Computed values

When tetragonal Ti2Si3As (space group I-4m2, #119) is calculated with r2SCAN, the incompressibility is 131 GPa.